A15 Mo3Sn (space group Pm-3n)
functional: r²SCAN
highest lattice vibrational frequency: 257 cm^-1
average phonon frequency ⟨ω⟩: 181 cm^-1
equivalent Debye temperature for the first phonon frequency moment: 347 K
width of the largest phonon bandgap: 0 cm^-1
zero-point energy correction: 33.6 meV per atom
specific isochoric heat capacity c_v at T = 298 K: 0.229 J/(g K)

orthorhombic BCrNO (space group Pmc21, No. 26)
functional: r²SCAN
highest lattice vibrational frequency: 1190 cm^-1
highest zone-centre LO frequency: 1166 cm^-1
average phonon frequency ⟨ω⟩: 546 cm^-1
equivalent Debye temperature for the first phonon frequency moment: 1047 K
width of the largest phonon bandgap: 19 cm^-1
zero-point energy correction: 101.5 meV per atom

rhombohedral AlAsCdSe (space group R3m, No. 160)
functional: r2SCAN+rVV10
highest lattice vibrational frequency: 377 cm^-1
highest zone-centre LO frequency: 377 cm^-1
average phonon frequency ⟨ω⟩: 181 cm^-1
equivalent Debye temperature for the first phonon frequency moment: 347 K
width of the largest phonon bandgap: 89 cm^-1
zero-point energy correction: 33.7 meV per atom

rhombohedral C4CuK3N4 (space group R3c, No. 161)
functional: r²SCAN
highest lattice vibrational frequency: 2145 cm^-1
average phonon frequency ⟨ω⟩: 415 cm^-1
equivalent Debye temperature for the first phonon frequency moment: 796 K
width of the largest phonon bandgap: 1698 cm^-1
zero-point energy correction: 77.2 meV per atom
specific isochoric heat capacity c_v at T = 298 K: 0.845 J/(g K)

rhombohedral Fe3GeSn (space group R-3m, No. 166)
functional: r²SCAN
highest lattice vibrational frequency: 280 cm^-1
average phonon frequency ⟨ω⟩: 175 cm^-1
equivalent Debye temperature for the first phonon frequency moment: 335 K
width of the largest phonon bandgap: 0 cm^-1
zero-point energy correction: 32.5 meV per atom
specific isochoric heat capacity c_v at T = 298 K: 0.326 J/(g K)

orthorhombic Ca3O7Sn2 (space group Cmc21, No. 36)
functional: r²SCAN
highest lattice vibrational frequency: 715 cm^-1
average phonon frequency ⟨ω⟩: 330 cm^-1
equivalent Debye temperature for the first phonon frequency moment: 634 K
width of the largest phonon bandgap: 53 cm^-1
zero-point energy correction: 61.4 meV per atom
specific isochoric heat capacity c_v at T = 298 K: 0.506 J/(g K)

epsilon-HMg2O5P
functional: r²SCAN
highest lattice vibrational frequency: 3730 cm^-1
highest zone-centre LO frequency: 3730 cm^-1
average phonon frequency ⟨ω⟩: 612 cm^-1
equivalent Debye temperature for the first phonon frequency moment: 1174 K
width of the largest phonon bandgap: 2486 cm^-1
zero-point energy correction: 113.8 meV per atom

monoclinic CuIrO6Sr3 (space group C2/c, No. 15)
functional: r²SCAN
highest lattice vibrational frequency: 630 cm^-1
average phonon frequency ⟨ω⟩: 289 cm^-1
equivalent Debye temperature for the first phonon frequency moment: 554 K
width of the largest phonon bandgap: 0 cm^-1
zero-point energy correction: 53.7 meV per atom
specific isochoric heat capacity c_v at T = 298 K: 0.370 J/(g K)

monoclinic In2Se2Te (space group C2/m, No. 12)
functional: r2SCAN+rVV10
highest lattice vibrational frequency: 243 cm^-1
highest zone-centre LO frequency: 243 cm^-1

tetragonal B4Sc (space group P4/mbm, No. 127)
functional: r²SCAN
highest lattice vibrational frequency: 1371 cm^-1
average phonon frequency ⟨ω⟩: 582 cm^-1
equivalent Debye temperature for the first phonon frequency moment: 1116 K
width of the largest phonon bandgap: 155 cm^-1
zero-point energy correction: 108.2 meV per atom
specific isochoric heat capacity c_v at T = 298 K: 0.803 J/(g K)

tetragonal GaInMgTe4 (space group I-4, No. 82)
functional: r2SCAN+rVV10
highest lattice vibrational frequency: 267 cm^-1
highest zone-centre LO frequency: 267 cm^-1
average phonon frequency ⟨ω⟩: 129 cm^-1
equivalent Debye temperature for the first phonon frequency moment: 248 K
width of the largest phonon bandgap: 26 cm^-1
zero-point energy correction: 24.0 meV per atom

monoclinic As2S5 (space group C2/c, No. 15)
functional: r2SCAN+rVV10
highest lattice vibrational frequency: 542 cm^-1
average phonon frequency ⟨ω⟩: 208 cm^-1
equivalent Debye temperature for the first phonon frequency moment: 399 K
width of the largest phonon bandgap: 143 cm^-1
zero-point energy correction: 38.7 meV per atom
specific isochoric heat capacity c_v at T = 298 K: 0.505 J/(g K)